reaction Si2H6* → 2 SiH3* on Co/Si-terminated CoSi(100) precovered with 2.6 acac per nm², 1.56 nm² cell, acac: acetylacetonate by harmonic transition-state theory on rev-vdW-DF2 (remark: this method missed its lab check on clean surfaces' barriers; the surface itself rearranges; the layer rearranges into a higher form than its reference, and a lower one may exist; it may split as it lands; the barrier may be too high, as the path starts above the reactants' lowest state) → base-10 logarithm of the forward reaction rate constant in s⁻¹ at 200 °C -0.8, base-10 logarithm of the forward reaction rate constant in s⁻¹ at 300 °C 1.6, base-10 logarithm of the forward reaction rate constant in s⁻¹ at 400 °C 3.3
aluminum nitride, Y–B complex (Y_Al–B_Al), in its lowest form at each charge by HSE06 (remark: not checked against measurements) → lowest eigenvalue of the elastic dipole tensor in charge state +1, with the Fermi level at the VBM (positive for lattice expansion) 3.6 eV, median eigenvalue of Pij for q = +1 and EF = Ev (positive = lattice expansion) 11.3 eV, most positive principal value of the elastic dipole tensor for charge state +1, Fermi level pinned at the VBM (positive for an expansive defect) 17.6 eV
pristine Ru(0001), band of the scissor of CH2 bonded to C and two Ru (2 modes per cell) at the reacting site after the step Et* → CH2=CH2* + H* (earlier: Et is adsorbed alone), 1.0 nm² cell by PBEsol (remark: not checked against measurements; the product may have lower forms) → IR band intensity per simulation cell (electric field along the surface normal) 3.7 km/mol
Si on Ga's site with added H near the interface of Al2O3 on Al0.25Ga0.75N(0001), 3.4 Å into the Al0.25Ga0.75N from interface 1, the Ga face, (0001), of Al0.25Ga0.75N against Al2O3 by r2SCAN (remark: one site in one model; shallow levels aren't counted; the passivant doesn't stay bonded at the defect) → thermodynamically stable charge state for EF at the Al0.25Ga0.75N valence band maximum 2 e, stable charge q at the Al0.25Ga0.75N conduction-band edge Fermi level position 0.00 e
N diffusion in fcc Ir along the Σ3 (112) symmetric tilt grain boundary with tilt axis [1-10] by RPBE (remark: the same calculation in r2SCAN missed its lab check) → interstitial N migration energy along [1-10] 0.58 eV, interstitial N migration energy along [11-1] 1.24 eV
hydroxylated α-cristobalite SiO2(101) (single silanols, 4.9 OH/nm²), band of the Si-O stretch of OH bonded to Si (mixed with the bend of OH bonded to Si; motion of the slab's own bonds; the higher in wavenumber of 2 such; 4 modes per cell), 1.6 nm² cell by r2SCAN+rVV10 (remark: such values missed their lab check in r2SCAN+rVV10) → minimum harmonic wavenumber among the band's modes 953 cm-1, ν̃_harm of the band's highest-wavenumber component 959 cm-1
hydrogenated amorphous silicon carbonitride (a-SiCN:H, 21 at.% H, Si46N32C26H28 cell), reaction Si-H + HBr → Si-Br + H2 of one molecule with one Si-H bond, at one 1.49 Å bond picked as typical, with the attacked Si bonded to 1 H, 1 N and 2 C, and the leaving H to 1 Si by transition-state theory on r2SCAN+rVV10 (remark: not checked against measurements; the glass is a bond-switching model; this glass's gap and easiest reactions may be those of defects; may be several orders of magnitude too high; no tunnelling or back reaction) → lg k at 25 °C (rate constant k in s⁻¹, reactant molecule already beside the bond) 7.6, decadic logarithm of the rate in s⁻¹, normalised per bond, with the dissolved molecules in equilibrium with 1 bar of gas at 25 °C -24.0
slab of Ge(111) whose top-layer atoms are each capped with one H, etch step (*Ge)GeF3 + H2O(g) → *GeH + GeF3(OH)(g) (H2O breaking the last Ge-Ge back bond), 1.25 nm² cell by RPBE//r2SCAN+rVV10 (remark: r2SCAN+rVV10 missed its lab check on barriers) → activation barrier relative to the adsorbed reactants 2.11 eV, ETS (relative to separated reactants) 2.22 eV, ΔE‡_rev (adsorbed products → TS) 1.55 eV, overall reaction barrier, taken as the greatest climb from any state to a later one on the energy profile including desorption 2.22 eV
Mn on a Si site at the Σ5 (310)[001] symmetric tilt grain boundary of CaF2-type CoSi2, one solute atom per 0.89 nm² by PBEsol (remark: not checked against measurements) → energy of the solute at its most stable segregation site minus that on a substitutional site in bulk CoSi2 -0.47 eV
a-Ga-Zn-O (cation ratio Ga:Zn = 5:1), Ga atom (bonded to 4 O at 1.82 to 1.90 Å), defect-free, quenched sample 6 by r2SCAN (remark: such values missed their lab check; a learned potential made the glass) → ⁷¹Ga quadrupole coupling C_Q (eQV_zz/h) -13.5 MHz, asymmetry ηQ of the quadrupole coupling tensor 0.65
hydroxylated monoclinic HfO2(-111), with 2.3 terminal OH and 2.3 bridging OH per nm², band of the skeletal bend at Mo bonded to five F and two O (mixed with the skeletal bend at Hf bonded to F and six O; the higher in wavenumber of 2 such; one mode per cell) at the reacting site after the step O-H* + MoF6 → O-MoF5* + HF, 1.3 nm² cell by PBEsol (remark: not checked against measurements; other bonds also changed, which the equation doesn't show; the product may have lower forms; less sure, as it couples to atoms that were held) → IR band intensity per simulation cell (electric field along the surface normal) 7.4 km/mol
TiB2 (P6/mmm), AlB2-type structure, in tension along [0001], other stresses relaxed by r2SCAN → ε_trans along [2-1-10] at ε_axial = +15% -1.3 %, ε_trans along [2-1-10] at ε_axial = +17.5% -1.5 %, ε_trans along [2-1-10] at ε_axial = +20% -1.6 %, ε_trans along [2-1-10] at ε_axial = +22.5% -1.8 %, ε_trans along [2-1-10] at ε_axial = +25% -1.8 %
amorphous In-Ga-Zn oxide (In:Ga:Zn = 4:1:1), In atom (with a share of the trapped electrons; neighbours O at 2.17, 2.20, 2.23 and 2.37 Å; nearest metal In at 2.81 Å; 2.63 Å from the defect) at interstitial H (charge -1; as a hydroxyl; nearest metals In at 2.6 Å, In at 2.6 Å, In at 2.7 Å, Ga at 3.1 Å and In at 3.1 Å) by LAK ΔSCF on r2SCAN geometries (remark: not checked against measurements; a learned potential made the glass; metals trap two of the electrons, and in HSE06 such forms are almost never as stable as charge +1; includes a lasting rearrangement of the glass; without the cell's charged background, about 0.2 eV higher per unit of positive charge) → EB(In 3d) − ⟨EB(In 3d, defect-free film)⟩ 0.41 eV
a-HfO2-coated MoS2 monolayer, O atom (bonded to 4 Hf at 2.06 to 2.44 Å; 4.2 Å from the defect's centre; 4.0 Å into the amorphous HfO2 from the other interface) at an O vacancy (charge +2; 6.1 Å into the amorphous HfO2 from the interface) in a stack by r2SCAN ΔSCF on HSE06+D3(BJ) geometries (remark: atoms' shifts narrowly missed their lab check; one small model of the interface; includes a wider rearrangement of the stack) → ΔEB(O 1s) relative to the same atom in the defect-free system 0.86 eV
a-In-Zn-O (cation ratio In:Zn = 1:3), Zn atom (bonded to 4 O; to 5 O without the defect; 3.90 Å from the defect) at interstitial H (charge -1; as a hydroxyl; nearest metals In at 2.4 Å, In at 2.5 Å, Zn at 2.6 Å, Zn at 2.8 Å and In at 3.0 Å) by r2SCAN (remark: not checked against measurements; a learned potential made the glass; it may ionize in a larger cell; metals trap two of the electrons, and in HSE06 such forms are almost never as stable as charge +1; without the cell's charged background, about 0.2 eV higher per unit of positive charge; with the core hole its sign may differ) → initial-state zinc 1s core-electron binding energy minus its mean value in the film without defects -0.18 eV, initial-state zinc 1s core-electron binding energy minus that of the same atom without the defect 0.04 eV
cubic rhodium metal (No. 225), random distribution of Re on the Rh sublattice, 12.0 per 100 lattice sites by PBEsol → d_min(Re–Re) 2.62 Å, shortest Re–Rh distance 2.60 Å, d_min(Rh–Rh) 2.61 Å
a-Ga-Zn-O (cation ratio Ga:Zn = 2:1), Zn atom (neighbours O at 1.87, 1.92 and 1.93 Å; nearest metal Ga at 3.01 Å; 2.61 Å from the defect) at an O vacancy (charge +2; the missing O was bonded to 2 Ga and 1 Zn; nearest metals Zn at 2.6 Å, Zn at 3.0 Å, Ga at 3.1 Å, Ga at 3.2 Å and Ga at 3.6 Å) by r2SCAN (remark: not checked against measurements; a learned potential made the glass; without the cell's charged background, about 0.2 eV higher per unit of positive charge; with the core hole its sign may differ) → initial-state zinc 1s core-electron binding energy minus its mean value in the film without defects 1.05 eV, initial-state zinc 1s core-electron binding energy minus that of the same atom without the defect 0.91 eV
amorphous In-Ga oxide (In:Ga = 1:5), 11 O atoms (those within 4 Å of the defect) at an O vacancy (charge +2; the missing O was bonded to 1 In and 2 Ga; nearest metals Ga at 2.1 Å, Ga at 2.4 Å, In at 2.5 Å, Ga at 3.6 Å and Ga at 3.6 Å) by r2SCAN (remark: not checked against measurements; a learned potential made the glass; includes a lasting rearrangement of the glass; without the cell's charged background, about 0.2 eV higher per unit of positive charge) → average initial-state O 1s core-level binding energy shift relative to the same atoms in the defect-free structure 0.17 eV
amorphous In-Ga-Zn oxide (In:Ga:Zn = 1:2:1), O atom (bonded to 2 Ga and 1 Zn; 3.22 Å from the defect) at an O vacancy holding one H (charge -1; as H on metal; the missing O was bonded to 1 In and 2 Ga; nearest metals Ga at 1.9 Å, Ga at 1.9 Å, Zn at 3.0 Å, Ga at 3.1 Å and Ga at 3.2 Å) by LAK on r2SCAN geometries (remark: such values missed their lab check; a learned potential made the glass; it may ionize in a larger cell; metals trap two of the electrons, and in HSE06 such forms are almost never as stable as charge +1; includes a lasting rearrangement of the glass) → ¹⁷O QCC (C_Q) -4.77 MHz
fluorinated bixbyite Y2O3(111), with 3.1 bridging F per nm², recoil ejection of O from the surface, kick along the outward normal to the O atom, which has 3 O-Y bonds to the surface and lies 0.55 Å below the highest atom, 1.94 nm² cell at 0 K, one trajectory after a recoil of 10.79 eV by r2SCAN molecular dynamics → mag. moment on the O (atomic spheres, 48.38 fs) 1.07 Bohr magnetons, mag. moment on the O (atomic spheres, 59.63 fs) 1.14 Bohr magnetons, mag. moment on the O (atomic spheres, 71.72 fs) 1.17 Bohr magnetons
the gas-phase ligand exchange Ga(CH3)3 + Si(CH3)3(N(CH3)2) → Ga(N(CH3)2)(CH3)2 + Si(CH3)4 by ωB97X-D3(BJ) → length of the first reactant's gallium–carbon bond undergoing reaction 1.97 Å, Mayer's bond order for the reacting gallium-carbon bond in the first-listed reactant 1.03, Hirshfeld stockholder charge of the first reactant's gallium atom 0.52 e, separation between the Si and N atoms of the second reactant's reacting bond 1.74 Å, Si–N Mayer bond order in the second reactant (reacting bond) 1.07, Hirshfeld partial charge on the Si atom of the second reactant 0.41 e
CF2 on hydroxylated monoclinic ZrO2(001) with 7.5 bridging OH per nm², coverage 0.93 per nm², reacted: split into CF (on O and Zr) and F (on Zr), 1 C-F bond opened by RPBE-D3//r2SCAN+rVV10 (remark: not checked against measurements; other products may be lower) → reaction energy for chemisorption from the gas, with reaction at the surface (negative = exothermic) -2.28 eV
amorphous multicomponent oxide with In, Ga and Zn cations in a mole ratio of 2:3:1, In atom (with a share of the trapped electrons; neighbours O at 2.11, 2.14, 2.16 and 2.24 Å; nearest metal In at 2.75 Å; 4.32 Å from the defect) at interstitial H (charge -1; as a hydroxyl; nearest metals Ga at 2.5 Å, In at 2.7 Å, Ga at 2.9 Å, In at 2.9 Å and Ga at 3.1 Å) by r2SCAN (remark: a learned potential made the glass; metals trap two of the electrons, and in HSE06 such forms are almost never as stable as charge +1) → additional s electron count in the atom's sphere compared with its defect-free value 0.11
Ga2O3 with an amorphous structure, Ga atom (with a share of the trapped electrons; neighbours O at 1.81, 1.85 and 2.02 Å; nearest metal Ga at 2.40 Å; 1.7 Å from the defect) at an O vacancy with one H 2.3 Å away (charge -1; as H on metal; the missing O was bonded to 3 Ga; the metals nearest to the vacant site are Ga at 1.0 Å, Ga at 1.7 Å, Ga at 3.0 Å, Ga at 3.5 Å and Ga at 3.6 Å) by LAK on r2SCAN geometries (remark: such values missed their lab check; a learned potential made the glass; metals trap two of the electrons; includes a lasting rearrangement of the glass) → ⁷¹Ga quadrupole coupling C_Q (eQV_zz/h) 41.2 MHz, asymmetry ηQ of the quadrupole coupling tensor 0.28